We ran ωB97M-V//ωB97X-D3(BJ) on the gas-phase dissociative ionization e⁻ + Ru(allyl)Cl(CO) → RuCl(CO)⁺ + allyl + 2 e⁻ (remark: not checked against measurements) and found that its thermodynamic energy threshold E_thr at 0 K is 11.61 eV.

We ran B2GP-PLYP-D3(BJ)//ωB97X-D3(BJ) on the gas-phase dissociative electron attachment e⁻ + MoClI → MoI + Cl⁻ (remark: not checked against measurements) and found that its thermodynamic energy threshold E_thr at 0 K is 0.35 eV.

We ran ωB97M-V//ωB97X-D3(BJ) on the PF3⁻ + Mo(PF3)3 fragmentation channel in DEA to gaseous Mo(PF3)4 (remark: not checked against measurements) and found that its thermodynamic energy threshold E_thr at 0 K is 1.81 eV.

When the gas-phase dissociative ionization e⁻ + AlMe2(NSi2H6) → AlMe(NSi2H6)⁺ (rearranged) + CH3 + 2 e⁻ is calculated with ωB97M-V//ωB97X-D3(BJ) (remark: not checked against measurements), the thermodynamic energy threshold E_thr at 0 K is 9.68 eV.

We ran CCSD(T)//ωB97X-D3(BJ) on the gas-phase dissociative ionization e⁻ + GaMeI → GaMe + I⁺ + 2 e⁻ (remark: not checked against measurements) and found that its thermodynamic energy threshold E_thr at 0 K is 11.87 eV.

We ran ωB97M-V//ωB97X-D3(BJ) on the dipolar dissociation (DD) channel e⁻ + WClBr2 → Cl⁻ + [WBr2]⁺ + e⁻ (gas phase) (remark: not checked against measurements) and found that its thermodynamic energy threshold E_thr at 0 K is 8.79 eV.

We ran ωB97M-V//ωB97X-D3(BJ) on the dipolar dissociation (DD) channel e⁻ + SiCl3(OH) → Cl⁻ + [SiCl2(OH)]⁺ + e⁻ (gas phase) (remark: not checked against measurements) and found that its thermodynamic energy threshold E_thr at 0 K is 8.68 eV.

We ran PBE0-D3(BJ)//ωB97X-D3(BJ) on the gas-phase ion-pair formation e⁻ + SnH3(SMe) → SnH2(SMe)⁺ + H⁻ + e⁻ (remark: not checked against measurements) and found that its thermodynamic energy threshold E_thr at 0 K is 9.39 eV.